{"compound": "orthorhombic Mg1 Mn1 Se2", "space_group": "Pmma, #51", "method": "DFT-r2SCAN", "largest atomic moment [μB]": 4.39, "magnetisation [T]": 0.00, "lead of parallel spins over the best other order [meV per magnetic atom]": -106}
{"compound": "tetragonal thallium monobromide", "space_group": "I4_1/a, #88", "lab value": "TlBr (CsCl structure, Pm-3m): smallest direct gap 3.02 eV (4.2 K, X6+ to X6-)", "method": "DFT-HSE06", "computed least direct gap [eV]": 3.25}
{"compound": "Li5CuO2(O2)2", "space_group": "C2/m", "method": "DFT-PBE", "net magnetic moment [μB per atom]": 0.00}
{"compound": "rhombohedral Al1 Cr1 O6 Pr2", "space_group": "R-3, #148", "method": "DFT-r2SCAN", "remark": "4f moments left out", "largest atomic moment [μB]": 2.36, "magnetisation [T]": 0.00, "lead of parallel spins over the best other order [meV per magnetic atom]": -5}
{"compound": "tetragonal B4 La1 Os4", "space_group": "P4_2/n, #86", "method": "DFT-r2SCAN", "formation energy [eV per atom]": -0.44}
{"compound": "monoclinic Ba1 La2 S4", "space_group": "C2/m, #12", "method": "r2SCAN+rVV10", "formation energy [eV per atom]": -2.44}
{"compound": "cubic Na1 Np1 O3", "space_group": "Im-3, #204", "method": "DFT-r2SCAN", "formation energy [eV per atom]": -2.91}
{"compound": "monoclinic B1 Ca2 N5", "space_group": "C2/m, #12", "method": "r2SCAN, from the elastic constants", "longitudinal sound speed of a polycrystal [km/s]": 5.71, "shear sound speed of a polycrystal [km/s]": 2.52, "Debye temperature from the elastic constants [K]": 314}
{"compound": "rhombohedral Ag1 Br3 Ca1", "space_group": "R-3, #148", "method": "optB86b-vdW", "formation energy [eV per atom]": -1.36}
{"compound": "orthorhombic B3 F1 O4", "space_group": "Pnma, #62", "method": "evGW0 from r2SCAN", "least direct gap by evGW0 [eV]": 11.15}
{"compound": "monoclinic Si1 Te3 Zn1", "space_group": "C2/m, #12", "method": "r2SCAN+rVV10", "formation energy [eV per atom]": -0.20}
{"compound": "CsK3F4", "space_group": "R-3m", "method": "DFT-HSE06", "net magnetic moment [μB per atom]": 0.00}